First-principles data

a single Ti adatom on clean tetragonal W2N(001) (β-Mo2N structure) was studied in rev-vdW-DF2 (remark: the surface is metastable, as it has a lower form), where its distance to the closest W atom at the transition state for the easiest surface hop equals 2.42 Å, its perpendicular height at the transition state for the most favourable hop, referenced to the clean surface's highest atom equals 1.60 Å, its QTAIM (Bader) charge at the saddle point of the lowest-barrier hop equals 0.75 e and its size of the adatom's Hirshfeld spin moment at the activated state of the easiest hop equals 0.00 μB.
Within PBEsol, a single Mo adatom on W(110) with Mn in a quarter of its top layer (remark: the added element's arrangement is assumed) is found to have a distance to the closest W atom at the transition state for the easiest surface hop of 2.34 Å, a perpendicular height at the transition state for the most favourable hop, referenced to the clean surface's highest atom of 1.86 Å, a QTAIM (Bader) charge at the saddle point of the lowest-barrier hop of -0.05 e and a size of the adatom's Hirshfeld spin moment at the activated state of the easiest hop of 0.00 μB.
Within r2SCAN+rVV10, a single Ru adatom on a pseudomorphic W monolayer on Ru(0001) (remark: the added element's arrangement is assumed) is found to have a shortest adatom–W bond length at the global-minimum site of 2.42 Å, a vertical distance above the outermost atom of the clean surface, at the minimum-energy site of 1.84 Å, a net atomic charge from Bader analysis at the most stable site of -0.53 e and a size of the adatom's Hirshfeld spin moment at its lowest-energy binding site of 0.00 μB.
Within r2SCAN+rVV10, a single Ru adatom on a 1-ML pseudomorphic W overlayer on Ta(110) (remark: the added element's arrangement is assumed) is found to have a shortest adatom–W bond length at the global-minimum site of 2.38 Å, a vertical distance above the outermost atom of the clean surface, at the minimum-energy site of 1.70 Å, a net atomic charge from Bader analysis at the most stable site of -0.68 e and a size of the adatom's Hirshfeld spin moment at its lowest-energy binding site of 0.00 μB.
Within r2SCAN+rVV10, a Ru monomer on the bare WC(0001) surface with W termination is found to have a distance to the closest W atom at the transition state for the easiest surface hop of 2.41 Å, a perpendicular height at the transition state for the most favourable hop, referenced to the clean surface's highest atom of 1.87 Å, a QTAIM (Bader) charge at the saddle point of the lowest-barrier hop of -0.61 e and a size of the adatom's Hirshfeld spin moment at the activated state of the easiest hop of 1.01 μB.
Within PBEsol, the Ru monomer on Cu(111) with a quarter of the first-layer atoms replaced by W (remark: the adatom is metastable, as it's lower once it enters or rearranges the surface; the added element's arrangement is assumed) is found to have a shortest adatom–W bond length at the global-minimum site of 2.16 Å, a vertical distance above the outermost atom of the clean surface, at the minimum-energy site of 1.75 Å, a net atomic charge from Bader analysis at the most stable site of -0.15 e and a size of the adatom's Hirshfeld spin moment at its lowest-energy binding site of 0.00 μB.